Simulation summary

| crystal | space group | case | method | E_surf [J m-2] |
|---|---|---|---|---|
| Ga2AlAsTe3 | Cm | (010) surface plane, 8.2 Å film | r²SCAN | 0.35 |
| Sr4Ag | I4/m | (101) surface plane, 11.2 Å film | r²SCAN | 0.49 |